Calculated properties

PBEsol gives monoclinic Fe2O12Te3 (space group P21/c) (remark: not the ground state) a bulk modulus B0 of 31 GPa.
SCAN predicts that monoclinic I5KZn2 (space group C2) has a hole effective mass (harmonic mean over directions) of 0.985 m₀.
r2SCAN+D3(BJ) predicts that monoclinic ClFO2 (space group Cc) has a hole effective mass (harmonic mean over directions) of 3.606 m₀.
Measurements on unstrained Au4V (Ni4Mo type, I4/m) find a saturation moment per atom of 0.184 μB. WC predicts that monoclinic Au4V (space group C2/m) (under biaxial strain of -2.4% in the (001) plane) has a magnetization M of 0.0 Bohr magnetons per atom.